Computed values

Formula & Functional & Remark & Thermochemical threshold at 0 K [eV] \\
\hline
gas-phase ion-pair formation e⁻ + Nb(iPr)Cl4 → Nb(iPr)Cl3⁺ + Cl⁻ + e⁻ & r2SCAN-D4//ωB97X-D3(BJ) & not checked against measurements & 6.71 \\